{"compound": "solid CoO", "space_group": "Fm-3m", "system": "etch reaction CoO(s) + 2 HCl(g) + 2 CO(g) → CoCl2(CO)2(g) + H2O(g)", "method": "RPBE//r2SCAN+rVV10", "remark": "only r2SCAN+rVV10 has a lab check's verdict; another spin state is close in energy", "overall reaction energy per atom removed [eV]": -2.14}
{"compound": "bare Ir(111)", "system": "band of the symmetric C-H stretch of CH2 bonded to C and Ir (one mode per cell) at the reacting site after the step Ru(EtCp)2 → C14H17Ru* + H* (Ru(EtCp)2 dissociates at a C-H bond of an ethyl's CH3), 1.0 nm² cell", "method": "DFT (PBEsol)", "remark": "the product may have lower forms", "mean length of the stretching bonds [Å]": 1.107}
{"compound": "baddeleyite-type HfO2", "system": "H–Ca defect pair (H(i)–Ca(Hf)), in the q = -1 charge state", "method": "r2SCAN meta-GGA", "Bader charge of Hf (one atom 3.7 Å from the defect's centre) [e]": 2.63, "Bader charge of Hf (one atom 3.8 Å from the defect's centre) [e]": 2.64}
{"compound": "H loss from adsorbed CoH(PF3)4 to give Co(PF3)4* and H* on the Co/Si termination of CoSi(100) in the presence of preadsorbed Si (12.8 atoms nm⁻²)", "system": "1.56 nm² surface supercell", "method": "optB88-vdW//rev-vdW-DF2", "remark": "the same calculation in rev-vdW-DF2 missed its lab check on clean surfaces' barriers; no saddle was found on the path; the clean surface's cell may differ in width; the clean surface's value is doubtful", "energy of the proposed path's top less that on the clean surface, both relative to the gas [eV]": 0.09}
{"compound": "monoclinic ZrO2", "space_group": "P2_1/c", "system": "Ti–F defect pair (Ti(Zr)–F(O)), charge -1, spin 1, on the O site with 3 Zr at a mean 2.09 Å, about C1 symmetry, nucleus: Ti with 6 O at 2.14 to 2.29 Å and 1 F at 2.20 Å, part of the defect and with the most spin", "method": "HSE06 hybrid DFT", "remark": "transition-metal guests' couplings missed their lab check; much of the isotropic part may be the PAW potential's error; the orbital term is left out, and may be large", "isotropic ⁴⁷Ti hyperfine coupling a [MHz]": 40.6}
{"compound": "amorphous indium gallium oxide with an atomic In:Ga ratio of 2:1", "system": "O atom (bonded to 2 In and 2 Ga at 1.97 to 2.18 Å), defect-free, melt-quenched sample 3", "method": "r2SCAN with semicore states", "remark": "such values missed their lab check; a learned potential made the glass", "quadrupole coupling C_Q of ¹⁷O [MHz]": -2.10}
{"compound": "amorphous oxide with a metal composition of In:Ga:Zn = 2:3:1", "system": "Ga atom (bonded to 5 O at 1.87 to 2.10 Å), defect-free, melt-quenched sample 8", "method": "LAK on r2SCAN geometries", "remark": "such values missed their lab check; a learned potential made the glass; the sign means little, as η is near 1", "quadrupole coupling C_Q of ⁷¹Ga [MHz]": 14.2}
{"compound": "gaseous Ni(acac)", "system": "name: (acetylacetonato)nickel", "method": "G0W0@ωB97X-D3(BJ)//ωB97X-D3(BJ)", "remark": "not checked against measurements", "binding energy of occupied level 1 (counted from the highest, with levels of like energy grouped) [eV]": 7.2, "binding energy of occupied level 2 (counted from the highest, with levels of like energy grouped) [eV]": 7.5, "binding energy of occupied level 3 (counted from the highest, with levels of like energy grouped) [eV]": 7.7, "binding energy of occupied level 4 (counted from the highest, with levels of like energy grouped) [eV]": 8.2, "binding energy of occupied level 5 (counted from the highest, with levels of like energy grouped) [eV]": 8.3, "binding energy of occupied level 6 (counted from the highest, with levels of like energy grouped) [eV]": 8.3}
{"compound": "clean Ru(0001)", "system": "band of the symmetric C-H stretch of CH2 bonded to C and Ru (one mode per cell) at the reacting site after the step Pt(MeCp)Me3 → C9H15Pt* + H* (Pt(MeCp)Me3 dissociates at a C-H bond of the ring's methyl), 1.0 nm² supercell", "method": "DFT (PBEsol)", "remark": "the product may have lower forms", "mean length of the stretching bonds [Å]": 1.100}
{"compound": "a single C adatom on Ni(100)", "method": "RPBE", "remark": "not checked against measurements", "adsorption energy from the free atom (negative if bound) [eV]": -7.664}
{"compound": "gas-phase ligand exchange Ru(acac)2(CO)2 + SiH(CH3)3 → RuH(acac)(CO)2 + Si(CH3)3(OC(CH3)(CHC(CH3)(O)))", "system": "acac: acetylacetonate", "method": "ωB97X-D3(BJ)", "reaction entropy at 298 K and 1 bar [J/(mol K)]": 44.3, "zero-point contribution to the reaction enthalpy [kJ/mol]": -2.2}
{"compound": "gaseous P(NMe2)2", "system": "name: bis(dimethylamido)phosphorus", "method": "binary-encounter-Bethe (BEB) theory on G0W0 levels//ωB97X-D3(BJ)", "remark": "not checked against measurements", "electron-impact ionization rate coefficient (Maxwellian electrons, kT = 2 eV) [m³/s]": 1.4e-15, "electron-impact ionization rate coefficient (Maxwellian electrons, kT = 3 eV) [m³/s]": 7.2e-15, "electron-impact ionization rate coefficient (Maxwellian electrons, kT = 5 eV) [m³/s]": 3.6e-14, "electron-impact ionization rate coefficient (Maxwellian electrons, kT = 10 eV) [m³/s]": 1.6e-13}
{"compound": "amorphous indium gallium oxide with an atomic In:Ga ratio of 1:1", "system": "O atom (neighbours Ga at 1.84 Å (which has 4 O), Ga at 1.86 Å (4 O), In at 2.16 Å (5 O); 3.61 Å from the defect) at an O vacancy (charge +2; the missing O was bonded to 1 In and 2 Ga; nearest metals Ga at 1.8 Å, In at 1.9 Å, Ga at 2.9 Å, Ga at 3.2 Å and In at 3.7 Å)", "method": "LAK ΔSCF on r2SCAN geometries", "remark": "not checked against measurements; a learned potential made the glass; without the cell's charged background, about 0.2 eV higher per unit of positive charge", "core-level O 1s binding-energy shift (relative to its element's mean in the defect-free film) [eV]": 0.58}
{"compound": "BAs (space group F-43m) doped with Ge to 1.1×10²¹ cm⁻³ (3.12% substitution of B)", "system": "non-SOC calculation, ordered array of neutral impurities, host at its undoped r2SCAN lattice constants", "method": "TASK on r2SCAN geometries", "remark": "not checked against measurements", "shift on doping of the lowest level into which the conduction band edge splits [eV]": -0.131, "spectral weight of the lowest level into which the conduction band edge splits [%]": 88, "shift on doping of the second-lowest level into which the conduction band edge splits [eV]": -0.072, "spectral weight of the second-lowest level into which the conduction band edge splits [%]": 9}
{"compound": "reaction HN(CH3)2* → N(CH3)2* + H* on Al-terminated γ-TiAl(110) precovered with 8.8 C per nm²", "system": "1.37 nm² surface supercell", "method": "optB88-vdW//rev-vdW-DF2", "remark": "the same calculation in rev-vdW-DF2 missed its lab check on clean surfaces' barriers; the surface itself rearranges; the layer rearranges into a lower form than its reference; an adsorbed state may be short-lived; the layer has a lower arrangement that the search missed; counts from the reactant's rearranged layer; may include a further rebuilding of the surface; the layer is metastable", "reverse activation barrier from the separately adsorbed products [eV]": 1.48}
{"compound": "fluorinated bixbyite In2O3(111) at a bridging F coverage of 3.4 nm⁻²", "system": "Cl atom (bonded to In of the surface) of reacted HCl (split into Cl (on In) and H (on O)), coverage = 0.56/nm2", "method": "r2SCAN+rVV10", "remark": "other products may be lower", "bond length Cl-In (to the surface) [Å]": 2.63, "height above the adsorbate-free surface's top heavy atom [Å]": 0.3}
{"compound": "hydrogen-covered 4H-SiC(0001)", "system": "reaction SiH4(g) + H* → SiH3* + H2(g) (exchange with a surface group; the molecule's Si atom gives one of its own H atoms to the leaving group, and takes the surface's) at a surface Si atom, surface cell area 0.98 nm²", "method": "ωB97M-V//r2SCAN+rVV10 with a CCSD(T) cluster correction", "remark": "not checked against measurements; the path's product lies well above the lowest", "reverse barrier (from the adsorbed products) [eV]": 0.51}
{"compound": "InAl3As4", "space_group": "P-43m", "system": "Rh atom occupying an Al lattice site (Rh(Al)), atomically ordered alloy, each species in equilibrium with its pure elemental phase", "method": "r2SCAN with HSE06 band edges", "remark": "not checked against measurements", "formation energy with Fermi level in mid gap [eV]": 2.42, "most stable charge with Fermi level in mid gap [e]": 0.00}
{"compound": "low-density amorphous structure of InGaZnO4 at 4.75 grams per cubic centimetre", "system": "O atom (bonded to 3 Ga; 2.52 Å from the defect) at an O vacancy holding one H (charge +1; as H on metal; the missing O was bonded to 2 In and 1 Ga; nearest metals Ga at 1.7 Å, In at 2.2 Å, In at 2.3 Å, Ga at 3.0 Å and Zn at 3.1 Å)", "method": "r2SCAN meta-GGA", "remark": "such values missed their lab check; a learned potential made the glass", "quadrupole coupling C_Q of ¹⁷O [MHz]": 6.02, "field-gradient asymmetry η": 0.28}
{"compound": "Co adatom on single-layer 1T-HfSe2", "method": "r2SCAN+rVV10", "remark": "functionals disagree on its spin", "distance to the nearest Se atom (at its lowest site) [Å]": 2.30, "height above the clean surface's outermost atom (at its lowest site) [Å]": 0.29, "Bader charge (at its lowest site) [e]": 0.18, "magnitude of its Hirshfeld spin moment (at its lowest site) [μB]": 1.37}
{"compound": "TaSi2", "space_group": "P6_222", "system": "vacancy-assisted Sb migration, on the Si sublattice, in a pair with one Si vacancy", "method": "r2SCAN meta-GGA", "remark": "not checked against measurements; activation energies built on it missed their lab check", "migration barrier (along [1-10]) [eV]": 1.26, "upper bound on the migration barrier (in all three dimensions) [eV]": 1.35, "top of the highest hop in which the guest moves (above the lowest guest-vacancy pair) [eV]": 0.98}
{"compound": "amorphous SiO2 (1.4 free OH per nm²)", "system": "ligand transfer O* + SiF4 → O-SiF3* + F*, which hands F to a top Si atom (originally bonded to 4 O), surface unit cell of 1.45 nm²", "method": "transition-state theory on HSE06-D3(BJ)//r2SCAN+rVV10", "remark": "not checked against measurements; one patch of a glass that a learned potential made; the site is in a strained three-membered ring; the surface is metastable, as it has a lower form", "log10 of the rate of crossing the barrier in s⁻¹ (from the gas at 1 Torr, per free site, 150 °C)": -6.3, "log10 of the rate of crossing the barrier in s⁻¹ (from the gas at 1 Torr, per free site, 250 °C)": -4.9, "log10 of the rate of crossing the barrier in s⁻¹ (from the gas at 1 Torr, per free site, 350 °C)": -3.9, "log10 of the rate constant of crossing the barrier in s⁻¹ (from the adsorbed state, 150 °C)": 0.0, "log10 of the rate constant of crossing the barrier in s⁻¹ (from the adsorbed state, 250 °C)": 2.2, "log10 of the rate constant of crossing the barrier in s⁻¹ (from the adsorbed state, 350 °C)": 3.7}
{"compound": "3R-MoS2", "space_group": "R3m", "system": "Cl atom occupying a S lattice site (Cl(S)), at the 3a Wyckoff position with 3 Mo nearest neighbours, average distance 2.40 Å", "method": "DD-RSH-CAM", "remark": "a charge may not be stable; this method missed its lab check", "transition level below conduction band (0/-1) [eV]": 0.07}
{"compound": "Si-Si bond cleavage in Si(SiH3)(OH)2-SiH3 (a cluster model of silicon) by F⁻ in aqueous solution", "system": "cluster-continuum, 1 added explicit waters, etchant at 1 M, addition–elimination via an adduct", "method": "B3LYP-D4/C-PCM", "remark": "this method missed its lab check; with so few waters the barrier may be far off", "Gibbs energy rise at 25 °C (between the two points that set ωB97M-V's barrier) [kJ/mol]": 32.2}